At the PBEsol (partly with r²SCAN force constants) + T-matrix and Boltzmann transport level, barium at the silicon position (BaSi) in 4H-SiC [P63mc, #186] (4H structure, k site of the Si sublattice, defect charge -2, 1e20 defects per cm³, phonon-carrier scattering excluded) (remark: the same calculation in r2SCAN missed its lab check on dopants that give free carriers; the defect's scattering is probably a little low; from a small supercell, whose images affect the defect strongly) shows a mean phonon-defect scattering rate (2 THz) of 9.0 ns⁻¹, a mean phonon-defect scattering rate (3 THz) of 780 ns⁻¹, a mean phonon-defect scattering rate (4 THz) of 96 ns⁻¹, a mean phonon-defect scattering rate (6 THz) of 64 ns⁻¹, a mean phonon-defect scattering rate (8 THz) of 130 ns⁻¹ and a mean phonon-defect scattering rate (12 THz) of 130 ns⁻¹.